[r2SCAN+rVV10] freestanding (100)-oriented nonpolar Pbcn Hf0.5Zr0.5O2 thin film with a thickness of 6 cation layers, indices for lattice parameters 4.9, 5.7 and 5.2 Å, cation planes alternately Hf and Zr, ε_biaxial = -3%, pristine surfaces (remark: not checked against measurements; it may have no barrier to the lower form; only metastable): mean cation Bader charge in cation layer 1 (counted from the face with the higher vacuum level) = 2.59 e, mean cation Bader charge in cation layer 2 (counted from the face with the higher vacuum level) = 2.66 e, mean cation Bader charge in cation layer 3 (counted from the face with the higher vacuum level) = 2.66 e, mean cation Bader charge in cation layer 4 (counted from the face with the higher vacuum level) = 2.67 e, mean cation Bader charge in cation layer 5 (counted from the face with the higher vacuum level) = 2.66 e, mean cation Bader charge in cation layer 6 (counted from the face with the higher vacuum level) = 2.56 e
[r2SCAN+rVV10] a free-standing (010) film of 6 cation layers cut from brookite (Pbca) TiO2, indexed on a 9.2 × 5.4 × 5.1 Å cell, with 5 H2O taken up on each face per 47 Å² cell (remark: not checked against measurements): mean cation Bader charge in cation layer 1 (counted from the surface, mean of both faces) = 2.35 e, mean cation Bader charge in cation layer 2 (counted from the surface, mean of both faces) = 2.35 e, mean cation Bader charge in cation layer 3 (counted from the surface, mean of both faces) = 2.35 e
[r2SCAN+rVV10] c-CeO2(111) (fluorite, Fm-3m, free-standing slab, 5 cation layers), each surface carrying 3 added HCl per 51 Å² (remark: not checked against measurements): mean cation Bader charge in cation layer 1 (counted from the surface, mean of both faces) = 2.37 e, mean cation Bader charge in cation layer 2 (counted from the surface, mean of both faces) = 2.39 e, mean cation Bader charge in cation layer 3 (counted from the surface, mean of both faces) = 2.39 e